[r2SCAN meta-GGA] MnAu5 (Cmmm): total magnetic moment per atom = 0.75 μ_B/atom
[MACE-MPA-0 (machine-learned potential)] GaMoZr4 (P4/mcc): lowest Γ-point phonon frequency excluding acoustic modes (imaginary reported as negative) = 60.23 cm-1
[vdW-DF-cx] Pd5In (Cmmm), +2.4% shear strain between [010] and [100]: density of electronic states g(E) within roughly 0.2 eV on either side of the Fermi level = 0.897 states/eV per atom
[LDA (VWN)] ZrPdF6 (R-3), under 3 GPa pressure: density of electronic states g(E) within roughly 0.2 eV on either side of the Fermi level = 1.071 states/eV per atom
[HSE06 hybrid DFT] Sn8Rh4LaCa3 (Cm), under 2 GPa pressure: volume = 21.8 Å3/atom
[r²SCAN+D3(BJ)] As4SeO7 (P-1): hole eff. mass (directional harmonic avg.) = 1.716 m0
[r2SCAN meta-GGA] cesium orthotitanate (C2/m) (remark: doubtful): hole eff. mass (directional harmonic avg.) = 6.499 m0
[mBEEF] Ni2Pt2Co3Fe3 (Pm): total magnetic moment per atom = 1.67 μ_B/atom
[HSE06 hybrid DFT] Al3In4P4Sb3 (R3m): computed direct gap Eg,dir = 0.282 eV
[rev-vdW-DF2] VSeS (Pm), ferromagnetic: density of electronic states g(E) within roughly 0.4 eV on either side of the Fermi level = 0.617 states/eV per atom, spin polarisation in the vicinity of the Fermi level = -8.45 %, highest spin magnetic moment among all atomic sites = 0.631 Bohr magnetons
[r2SCAN meta-GGA] Zn2SnO4 (C2/m): average distance from the Zn site to its 4 nearest neighbors = 1.974 Å
[r2SCAN meta-GGA] VMoGe3As (Cm): average distance from the As site to its 10 nearest neighbors = 2.718 Å
[MACE-MPA-0 (machine-learned potential)] In5CaO8 (F-43m): lowest Γ-point phonon frequency excluding acoustic modes (imaginary reported as negative) = 85.79 cm-1
[vdW-DF-C09] Cu4Ag3Pt (Pmm2), biaxially strained by +1.5% in the (100) plane: density of electronic states g(E) within roughly 0.2 eV on either side of the Fermi level = 0.241 states/eV per atom
[r²SCAN+rVV10+SOC] Au4Ti (I4/m), biaxially strained by +2% in the (001) plane (remark: doubtful: the average over energy may be far from the value at the Fermi level itself, and can even change the other way): density of electronic states g(E) within roughly 0.2 eV on either side of the Fermi level = 0.484 states/eV per atom
[TM] Hg2SiTe4 (Aem2) (remark: doubtful: it includes the strain energy of another functional's geometry): relative energy vs. I-4 ordering = 61.35 meV per atom